First-principles data

CdSbSe2Cl in C2/m
functional: MACE-MPA-0 (machine-learned potential)
arithmetic mean of the Voigt and Reuss shear moduli: 9.51 GPa
VRH-averaged elastic modulus E: 23.64 GPa
ν_VRH: 0.243
longitudinal sound velocity vl (polycrystalline): 2.392 km/s
vt (polycrystal): 1.393 km/s
Debye temperature (elastic): 149.8 K